DFT results

MgNi5Al4 (P4/mmm) by r2SCAN -> mean Bader charge (Mg) 1.56 e, mean Bader charge (Ni) -1.82 e, mean Bader charge (Al) 1.88 e
La<sub>4</sub>PtIn<sub>12</sub> (Im-3m, no. 229) by r2SCAN -> mean Bader charge (La) 1.28 e, mean Bader charge (Pt) -1.22 e, mean Bader charge (In) -0.33 e
Sn(AsO<sub>4</sub>)F (Pnma, no. 62) by r2SCAN -> mean Bader charge (Sn) 2.77 e, mean Bader charge (As) 2.92 e, mean Bader charge (O) -1.23 e, mean Bader charge (F) -0.76 e
C11H15Cl2N2O3Re (P21) by r2SCAN+rVV10 -> mean Bader charge (N) -1.22 e, mean Bader charge (H) 0.09 e, mean Bader charge (Re) 2.22 e, mean Bader charge (C) 0.30 e, mean Bader charge (O) -1.08 e, mean Bader charge (Cl) -0.58 e
zinc-blende BeS (F-43m) by r2SCAN -> mean Bader charge (Be) 1.67 e, mean Bader charge (S) -1.67 e
CaMg<sub>2</sub>Ag<sub>2</sub> (I4/mmm, no. 139) by r2SCAN -> mean Bader charge (Ca) 1.42 e, mean Bader charge (Mg) 1.34 e, mean Bader charge (Ag) -2.05 e
Li<sub>4</sub>ScOsO<sub>6</sub> (C2, no. 5) by r2SCAN -> mean Bader charge (Li) 0.90 e, mean Bader charge (Sc) 2.05 e, mean Bader charge (Os) 2.23 e, mean Bader charge (O) -1.32 e
La2Ir3Pd2B4 (Fmmm) by r2SCAN -> mean Bader charge (La) 1.55 e, mean Bader charge (Ir) -0.84 e, mean Bader charge (Pd) -0.20 e, mean Bader charge (B) -0.05 e